ThCu₂As₂(011̄1) surface in #164 / r²SCAN+rVV10 / specific surface energy: 0.81 J/m^2
CaNi2As2 in I4/mmm, (103) surface, no spin / r²SCAN+rVV10 / specific surface energy: 0.87 J/m^2
KNa(N3)2 in C2/m, (11-1) surface / r²SCAN+rVV10 / specific surface energy: 0.24 J/m^2
KSi₃P₃(001) surface in #10 / r²SCAN+rVV10 / specific surface energy: 0.35 J/m^2
Y₂CdS₄ thiospinel(111) surface / r²SCAN+rVV10 / specific surface energy: 0.88 J/m^2
LaRuGe₃(100) surface in #107 / DFT-r2SCAN / specific surface energy: 1.17 J/m^2
DyScS3 in Pnma, (101) surface / DFT-r2SCAN / specific surface energy: 0.78 J/m^2
Ra2Pt2SiP in P21, (100) surface / DFT-r2SCAN / specific surface energy: 0.69 J/m^2
NbPSe in Immm, (011) surface / r²SCAN+rVV10 / specific surface energy: 0.62 J/m^2
molybdenum dinitride (MoN₂) in #187, (101̄3) surface plane / r²SCAN+rVV10 (remark: may be polar) / specific surface energy: 2.76 J/m^2
CsPd₃Pb₂(0001) surface in #164 / r²SCAN+rVV10 / specific surface energy: 0.45 J/m^2
SrIr₃B(100) surface in #221, another cut / r²SCAN+rVV10 / specific surface energy: 2.23 J/m^2
SrCuSb in P63/mmc, (10-12) surface / DFT-r2SCAN / specific surface energy: 0.75 J/m^2
K₃Au₅In(031) surface in #74 / r²SCAN+rVV10 / specific surface energy: 0.65 J/m^2
YAlGe(001) surface in #63 / DFT-r2SCAN / specific surface energy: 1.16 J/m^2
Li₂BaI₄(310) surface in #125 / r²SCAN+rVV10 / specific surface energy: 0.28 J/m^2
Lu4In2Se7 in Amm2, (011) surface / r²SCAN+rVV10 / specific surface energy: 0.51 J/m^2
nickel hydride (NiH) in #225, (210) surface plane, no spin / DFT-r2SCAN / specific surface energy: 1.68 J/m^2
rock-salt CaTe in Fm-3m, (100) surface / r²SCAN+rVV10 / specific surface energy: 0.46 J/m^2
fluorite-type CuAl2 in Fm-3m, (210) surface / DFT-r2SCAN / specific surface energy: 1.58 J/m^2
BaIn₂As₂(101̄0) surface in #194 / r²SCAN+rVV10 / specific surface energy: 0.69 J/m^2
LuMoRu2 in Fm-3m, (110) surface / r²SCAN+rVV10 / specific surface energy: 1.84 J/m^2
KHF2 in Pa-3, (100) surface / r²SCAN+rVV10 / specific surface energy: 0.22 J/m^2
marcasite-type iron diselenide(010) surface in #58, no spin / r²SCAN+rVV10 / specific surface energy: 1.38 J/m^2
PrNiHgH₂(101̄2) surface in #194, no spin / DFT-r2SCAN / specific surface energy: 0.88 J/m^2
lead diselenide (PbSe₂) in #140, (301) surface plane / r²SCAN+rVV10 / specific surface energy: 0.48 J/m^2
CsK₂BN₂(101) surface in #139, another cut / r²SCAN+rVV10 (remark: may be polar) / specific surface energy: 0.58 J/m^2
LiPd₂Bi(311) surface in #225 / DFT-r2SCAN (remark: perhaps lowered by a distortion) / specific surface energy: 0.79 J/m^2
YMgIn in P-62m, (11-20) surface / DFT-PBE / specific surface energy: 1.03 J/m^2
Ag₁₀HgSb(001) surface in #5 / DFT-PBEsol / specific surface energy: 0.25 J/m^2
Sr₃Ir₄Sn₄(110) surface in #217 / DFT-PBE / specific surface energy: 0.99 J/m^2
Ba2PtGe3 in P6/mmm, (20-21) surface / DFT-r2SCAN / specific surface energy: 0.65 J/m^2